DFT results

Calculations on intermetallic Hf<sub>4</sub>Mn [I4/m] with DFT-PBEsol yield a density of states within about 0.2 eV of the Fermi level of 0.948 states/eV per atom, a shear modulus (Hill average) of 47.54 GPa, a Young's modulus (Hill average) of 126.1 GPa, an elastic constant C11 of 177.6 GPa, an elastic constant C12 of 94.63 GPa and an elastic constant C13 of 76.03 GPa.

With OFR2, we obtain for intermetallic MoRh [P4/mmm] a density of states within about 0.2 eV of the Fermi level of 0.512 states/eV per atom and a mean Fermi velocity of 7.308 10⁵ m/s.

With HSEsol, we obtain for Co2NiGe [P4/mmm] a density of states within about 0.2 eV of the Fermi level of 0.323 states/eV per atom, a spin polarisation near the Fermi level of -24.49 % and a largest spin moment on one atom of 2.190 μB.

Calculations on intermetallic MoPt [Pmma] (uniaxial strain ∥ [100]: -1%) with MS0 yield a density of states within about 0.2 eV of the Fermi level of 0.598 states/eV per atom, a mean Fermi velocity of 4.188 10⁵ m/s, an energy relative to the unstrained cell of 2.631 meV/atom and a uniaxial stress, positive in tension of -5.692 GPa.

With DFT-PBEsol, we obtain for Mn2S3 [R-3c] (at 1.5 GPa) a density of states within about 0.2 eV of the Fermi level of 0.570 states/eV per atom and a largest spin moment on one atom of 1.984 μB.

Calculations on Fe3Pd3Mn2 [Pmmm] with TPSS (remark: not the ground state) yield a density of states within about 0.2 eV of the Fermi level of 0.932 states/eV per atom, a spin polarisation near the Fermi level of -59.20 % and a largest spin moment on one atom of 3.511 μB.

With DFT (r2SCAN), we obtain for intermetallic MoFe<sub>4</sub>Au [F-43m] ((001)-plane biaxial strain: +2%) (remark: doubtful) a density of states within about 0.2 eV of the Fermi level of 0.744 states/eV per atom, a spin polarisation near the Fermi level of -27.67 %, a largest spin moment on one atom of 2.606 μB, an energy relative to the unstrained cell of 7.478 meV/atom and a mean in-plane stress, positive in tension of 4.618 GPa.

Calculations on intermetallic Hf<sub>3</sub>In<sub>5</sub> [Pmmm] with DFT (LDA) yield a density of states within about 0.2 eV of the Fermi level of 0.500 states/eV per atom.

With DFT-PBEsol, we obtain for intermetallic Ir<sub>4</sub>AgCu [Amm2] (uniaxial strain ∥ [010]: -1.2%) a density of states within about 0.2 eV of the Fermi level of 1.217 states/eV per atom, an energy relative to the unstrained cell of 1.877 meV/atom and a uniaxial stress, positive in tension of -4.249 GPa.

Calculations on intermetallic Ta<sub>4</sub>Pt<sub>3</sub> [P6/mmm] with DFT (r2SCAN) yield a density of states within about 0.2 eV of the Fermi level of 0.563 states/eV per atom.

With DFT-PBEsol, we obtain for barium ruthenium mercury oxide (Ba<sub>2</sub>RuHgO<sub>6</sub>) [Fm-3m] a density of states within about 0.2 eV of the Fermi level of 0.540 states/eV per atom, a spin polarisation near the Fermi level of 98.57 %, a shear modulus (Hill average) of 29.13 GPa, a Young's modulus (Hill average) of 81.14 GPa, an elastic constant C11 of 175.6 GPa and an elastic constant C12 of 101.2 GPa.

With DFT-PBEsol, we obtain for scandium copper aluminum germanide (ScCuAl<sub>4</sub>Ge<sub>2</sub>) [R-3m] a density of states within about 0.2 eV of the Fermi level of 0.199 states/eV per atom, a shear modulus (Hill average) of 56.31 GPa, a Young's modulus (Hill average) of 139.7 GPa, an elastic constant C11 of 170.3 GPa, an elastic constant C12 of 64.03 GPa and an elastic constant C13 of 45.45 GPa.

With DFT (LDA), we obtain for nickel gallium selenide (Ni<sub>2</sub>Ga<sub>2</sub>Se<sub>5</sub>) [P-3m1] a density of states within about 0.2 eV of the Fermi level of 0.369 states/eV per atom, a shear modulus (Hill average) of 24.31 GPa, a Young's modulus (Hill average) of 62.50 GPa, an elastic constant C11 of 119.8 GPa, an elastic constant C12 of 41.92 GPa and an elastic constant C13 of 21.49 GPa.

With hybrid DFT (HSE06), we obtain for Au5Sn [R32] (+3% biaxial strain in the (0001) plane) (remark: doubtful: the k-mesh, or the interpolation on it, may be too coarse) a density of states within about 0.2 eV of the Fermi level of 0.271 states/eV per atom and an energy relative to the unstrained cell of 10.74 meV/atom.

Calculations on GeIn<sub>2</sub>S<sub>4</sub> [I-4m2] (at 8 GPa) with DFT (LDA) yield a density of states within about 0.2 eV of the Fermi level of 0.181 states/eV per atom.

With DFT (LDA), we obtain for intermetallic Hf<sub>2</sub>RuIr [Fm-3m] a density of states within about 0.2 eV of the Fermi level of 0.833 states/eV per atom, a mean Fermi velocity of 4.234 10⁵ m/s, an elastic constant C11 of 213.4 GPa, an elastic constant C12 of 240.1 GPa and an elastic constant C44 of 83.12 GPa.